Formula	Space group	Case	Functional	Remark	Result
C4H14CdCl4N2	P2_1/c	(0 0 1) facet, outermost layer H (out of HCl), subsurface Cl (out of HCl) and H, from the bulk band edges	HSE06	-	electron affinity 2.7 eV
rutile titanium(IV) oxide	P4_2/mnm	palladium substituting for titanium (Pd_Ti), optimal growth conditions for forming the defect	r2SCAN with HSE06 band edges	further charges may be stable	formation energy with Fermi level at valence band top (charge 0) 1.02 eV; formation energy with Fermi level at valence band top (charge -1) 3.02 eV; formation energy with Fermi level at valence band top (charge -2) 5.21 eV; formation energy with Fermi level at valence band top (charge -3) 8.06 eV; formation energy with Fermi level at valence band top (charge -4) 11.11 eV
yavapaiite-type BaGe(PO4)2	-	barium vacancy (V_Ba), optimal growth conditions for forming the defect	r2SCAN with HSE06 band edges	-	formation energy with Fermi level in mid gap 0.34 eV
Gd4MgRh	F-43m	(1 0 0) facet, outermost layer 2 Mg, subsurface Gd and 4 Gd	r²SCAN	-	work function 3.4 eV
Ca3MgTe4	P4/mmm	(1 1 0) facet, outermost layer Ca3MgTe4, subsurface Ca3MgTe4, from the bulk band edges	HSE06	-	electron affinity 2.8 eV
AlB2 (aluminium diboride)	P6/mmm	boron vacancy hopping, path: the easiest	r2SCAN on a learned potential's paths	-	migration barrier 1.92 eV
K3OCl	Pnma	(0 1 0) facet, outermost layer KCl, subsurface K, from the bulk band edges	HSE06	-	ionization potential 3.2 eV
alpha-quartz silicon(IV) oxide	-	boron-aluminum pair (B_Si–Al_Si)	HSE06	-	transition level above valence band (-1/-2) 3.63 eV; transition level below conduction band (-1/-2) 4.15 eV
Sr3Co(CN)3	P6_3/m	sulfur substituting for nitrogen (S_N), optimal growth conditions for forming the defect	r2SCAN with HSE06 band edges	further charges may be stable	formation energy with Fermi level in mid gap 3.42 eV
C40 chromium disilicide	P6_222	(10-10) facet, outermost layer Cr, subsurface 2 Si, from the bulk band edges	HSE06	-	ionization potential 4.0 eV
La2YRhO6	P2_1/c	oxygen vacancy (V_O), crystallographic site 4e at (0.15, 0.04, 0.26), synthesis conditions most favoring the defect	r2SCAN with HSE06 band edges	further charges may be stable	formation energy with Fermi level in mid gap 2.76 eV
Ta2NiP	P2_1/m	(1 0 -1) facet, outermost layer P, subsurface Ta	r²SCAN	-	surface energy 2.8 J/m²
RbSbBrF3	P-1	(001) surface, ending in F over Rb, from the bulk band edges	HSE06	-	electron affinity 1.9 eV
Gd2SiO5	P21/c	-	r²SCAN	-	formation energy -3.6 eV per atom
ScAlCO	P6_3mc	carbon vacancy (V_C)	r2SCAN with HSE06 band edges	further charges may be stable	emission width at 300 K (hole capture at charge +1) 0.42 eV
melilite-type distrontium magnesium disilicate	-	neutral strontium vacancy (V_Sr), Sr-rich limit	r²SCAN	-	formation energy 11.2 eV